{"formula": "pristine W(110) compared to a-SiO2 with a surface OH density of 4.1 per nm²", "case": "initial uptake of WCl5 with no inhibitor, precursor partial pressure 10 Pa", "xc": "transition-state theory on r2SCAN+rVV10 (no better than guessing on published processes)", "remark": "this method missed its lab check on sticking probabilities; first steps on ideal surfaces, not a film's selectivity; one patch of a glass that a learned potential made; the slab has a lower form; this approach missed its lab check on selectivity; uptake on W(110) may be too high", "log10 of the uptake rate on W(110) over that on SiO2 (250 °C)": 0.1, "log10 of the uptake rate on W(110) over that on SiO2 (400 °C)": 0.7, "log10 of the uptake rate on W(110) over that on SiO2 (550 °C)": 1.2}